Zr3Ni4Bi4 in I-42m (at 300 K) was studied in r²SCAN, where its frequency below which heat is carried (50%) equals 40 cm-1 and its frequency below which heat is carried (90%) equals 101 cm-1.